{"formula": "TiSi", "sg": "Pnma", "case": "Sn diffusion via vacancies, replacing silicon, paired with a silicon vacancy, with b < c < a", "xc": "r²SCAN", "remark": "this method missed its lab check", "Ea for diffusion at constant cv [eV]": 3.04}
{"formula": "HfC", "sg": "Fm-3m", "case": "Sn diffusion via vacancies, replacing hafnium, with a hafnium-site vacancy as its partner", "xc": "RPBE on r2SCAN geometries", "remark": "the same calculation in r2SCAN missed its lab check; a lower resting form isn't counted; a lower path may be missing", "Ea for diffusion at constant cv [eV]": 3.94}
{"formula": "TiSi2", "sg": "Cmcm", "case": "Y diffusion via vacancies, on the Ti site, paired with a V_Ti, axes a < c < b", "xc": "RPBE on r2SCAN geometries", "remark": "the same calculation in r2SCAN missed its lab check; an upper bound", "Ea for diffusion at constant cv [eV]": 5.14}
{"formula": "Ni3Si", "sg": "Pm-3m", "case": "La migration by the vacancy mechanism, on Ni's site, paired with a vacancy of Ni", "xc": "optB86b-vdW on r2SCAN geometries", "remark": "the same calculation in r2SCAN missed its lab check; an upper bound", "Ea for diffusion at constant cv [eV]": 0.24}
{"formula": "TiAl3", "sg": "I4/mmm", "case": "K diffusion via vacancies, replacing aluminum, with an aluminum-site vacancy as its partner", "xc": "RPBE on r2SCAN geometries", "remark": "the same calculation in r2SCAN missed its lab check", "Ea for diffusion at constant cv [eV]": 0.75}
{"formula": "ScAl", "sg": "Pm-3m", "case": "Pt diffusion via vacancies, replacing aluminum, with an aluminum-site vacancy as its partner", "xc": "PBEsol on r2SCAN geometries", "remark": "the same calculation in r2SCAN missed its lab check; the whole cell distorts, so it may depend on the cell's size; an upper bound", "Ea for diffusion at constant cv [eV]": 2.35}
{"formula": "Ta2C", "sg": "P-3m1", "case": "In diffusion via vacancies, replacing tantalum, with a tantalum-site vacancy as its partner", "xc": "optB86b-vdW on r2SCAN geometries", "remark": "the same calculation in r2SCAN missed its lab check", "Ea for diffusion at constant cv [eV]": 2.84}
{"formula": "AuAl2", "sg": "Fm-3m", "case": "Zn diffusion via vacancies, replacing aluminum, with an aluminum-site vacancy as its partner", "xc": "PBEsol on r2SCAN geometries", "remark": "the same calculation in r2SCAN missed its lab check", "Ea for diffusion at constant cv [eV]": 0.95}
{"formula": "RuTi", "sg": "Pm-3m", "case": "Cd migration by the vacancy mechanism, on Ti's site, paired with a vacancy of Ti", "xc": "RPBE on r2SCAN geometries", "remark": "the same calculation in r2SCAN missed its lab check; may not be converged with the cell's size; an upper bound", "Ea for diffusion at constant cv [eV]": 2.60}
{"formula": "MoP", "sg": "P-6m2", "case": "Be migration by the vacancy mechanism, on P's site, paired with a vacancy of P", "xc": "PBEsol on r2SCAN geometries", "remark": "the same calculation in r2SCAN missed its lab check", "Ea for diffusion at constant cv [eV]": 2.11}
{"formula": "NbB2", "sg": "P6/mmm", "case": "Mo diffusion via vacancies, replacing niobium, with a niobium-site vacancy as its partner", "xc": "PBEsol on r2SCAN geometries", "remark": "the same calculation in r2SCAN missed its lab check", "Ea for diffusion at constant cv [eV]": 5.85}
{"formula": "RuAl", "sg": "Pm-3m", "case": "Bi diffusion via vacancies, replacing aluminum, with an aluminum-site vacancy as its partner", "xc": "optB86b-vdW on r2SCAN geometries", "remark": "the same calculation in r2SCAN missed its lab check; a structure wasn't relaxed in its final electronic state; an upper bound; the vacancy wasn't relaxed in its final electronic state", "Ea for diffusion at constant cv [eV]": 2.66}
{"formula": "IrSi", "sg": "Pnma", "case": "Mn diffusion via vacancies, substitutional on the Ir site, paired with an Ir vacancy, b < a < c setting", "xc": "r²SCAN", "remark": "this method missed its lab check", "Ea for diffusion at constant cv [eV]": 2.50}
{"formula": "RuSi", "sg": "Pm-3m", "case": "W diffusion via vacancies, replacing silicon, with a silicon-site vacancy as its partner", "xc": "r²SCAN", "remark": "this method missed its lab check; may not be converged with the cell's size; an upper bound", "Ea for diffusion at constant cv [eV]": 3.42}
{"formula": "MoN", "sg": "Pnma", "case": "Nb diffusion via vacancies, replacing molybdenum, paired with a molybdenum vacancy, with b < c < a", "xc": "PBEsol on r2SCAN geometries", "remark": "the same calculation in r2SCAN missed its lab check; the perfect host can distort, which makes this less sure", "Ea for diffusion at constant cv [eV]": 3.11}
{"formula": "Ni2Si", "sg": "Pnma", "case": "W diffusion via vacancies, substitutional on the Ni site, paired with a Ni vacancy, b < a < c setting", "xc": "RPBE on r2SCAN geometries", "remark": "the same calculation in r2SCAN missed its lab check", "Ea for diffusion at constant cv [eV]": 1.50}
{"formula": "ZrC", "sg": "Fm-3m", "case": "Pt diffusion via vacancies, replacing carbon, with a carbon-site vacancy as its partner", "xc": "PBEsol on r2SCAN geometries", "remark": "the same calculation in r2SCAN missed its lab check", "Ea for diffusion at constant cv [eV]": 3.07}
{"formula": "TaB2", "sg": "P6/mmm", "case": "Li diffusion via vacancies, replacing tantalum, with a tantalum-site vacancy as its partner", "xc": "r²SCAN", "remark": "this method missed its lab check; the ideal crystal is unstable in this method", "Ea for diffusion at constant cv [eV]": 6.17}
{"formula": "NiAl", "sg": "Pm-3m", "case": "Sc migration by the vacancy mechanism, on Ni's site, paired with a vacancy of Ni", "xc": "optB86b-vdW on r2SCAN geometries", "remark": "the same calculation in r2SCAN missed its lab check; an upper bound", "Ea for diffusion at constant cv [eV]": 2.34}
{"formula": "TaN", "sg": "P-62m", "case": "Zn migration by the vacancy mechanism, on Ta's site, paired with a vacancy of Ta", "xc": "r²SCAN", "remark": "this method missed its lab check; may not be converged with the cell's size", "Ea for diffusion at constant cv [eV]": 4.07}
{"formula": "NbSi2", "sg": "P6222", "case": "Bi migration by the vacancy mechanism, on Si's site, paired with a vacancy of Si", "xc": "r²SCAN", "remark": "this method missed its lab check", "Ea for diffusion at constant cv [eV]": 0.38}
{"formula": "OsAl", "sg": "Pm-3m", "case": "Ca diffusion via vacancies, replacing aluminum, with an aluminum-site vacancy as its partner", "xc": "PBEsol on r2SCAN geometries", "remark": "the same calculation in r2SCAN missed its lab check; an upper bound", "Ea for diffusion at constant cv [eV]": 3.67}
{"formula": "W2C", "sg": "P-31m", "case": "Nb migration by the vacancy mechanism, on W's site, paired with a vacancy of W", "xc": "RPBE on r2SCAN geometries", "remark": "the same calculation in r2SCAN missed its lab check", "Ea for diffusion at constant cv [eV]": 3.00}
{"formula": "Al3Sc", "sg": "Pm-3m", "case": "Be diffusion via vacancies, replacing aluminum, with an aluminum-site vacancy as its partner", "xc": "r²SCAN", "remark": "this method missed its lab check", "Ea for diffusion at constant cv [eV]": 1.16}
{"formula": "Ni2Al3", "sg": "P-3m1", "case": "Au diffusion via vacancies, replacing aluminum, with an aluminum-site vacancy as its partner", "xc": "r²SCAN", "remark": "this method missed its lab check", "Ea for diffusion at constant cv [eV]": 0.83}
{"formula": "Mo3Si", "sg": "Pm-3n", "case": "Ti diffusion via vacancies, replacing molybdenum, with a molybdenum-site vacancy as its partner", "xc": "RPBE on r2SCAN geometries", "remark": "the same calculation in r2SCAN missed its lab check", "Ea for diffusion at constant cv [eV]": 2.98}
{"formula": "MoSi2", "sg": "I4/mmm", "case": "Mg diffusion via vacancies, replacing silicon, with a silicon-site vacancy as its partner", "xc": "PBEsol on r2SCAN geometries", "remark": "the same calculation in r2SCAN missed its lab check; may not be converged with the cell's size", "Ea for diffusion at constant cv [eV]": 0.89}
{"formula": "VN", "sg": "P-6m2", "case": "Na diffusion via vacancies, occupying the V lattice site, associated with a missing V atom", "xc": "RPBE on r2SCAN geometries", "remark": "the same calculation in r2SCAN missed its lab check; a structure wasn't relaxed in its final electronic state", "Ea for diffusion at constant cv [eV]": 1.95}
{"formula": "Ru2Al3", "sg": "I4/mmm", "case": "Os diffusion via vacancies, replacing aluminum, with an aluminum-site vacancy as its partner", "xc": "r²SCAN", "remark": "this method missed its lab check; an upper bound", "Ea for diffusion at constant cv [eV]": 0.68}
{"formula": "NbC", "sg": "Fm-3m", "case": "Ir diffusion via vacancies, replacing carbon, with a carbon-site vacancy as its partner", "xc": "optB86b-vdW on r2SCAN geometries", "remark": "the same calculation in r2SCAN missed its lab check", "Ea for diffusion at constant cv [eV]": 2.69}
{"formula": "Mo2C", "sg": "Pbcn", "case": "Fe diffusion via vacancies, on the Mo site, paired with a V_Mo, axes a < c < b", "xc": "r²SCAN", "remark": "this method missed its lab check", "Ea for diffusion at constant cv [eV]": 2.42}
{"formula": "Ti2AlC", "sg": "P6_3/mmc", "case": "Mg diffusion via vacancies, replacing aluminum, with an aluminum-site vacancy as its partner", "xc": "PBEsol on r2SCAN geometries", "remark": "the same calculation in r2SCAN missed its lab check", "Ea for diffusion at constant cv [eV]": 0.82}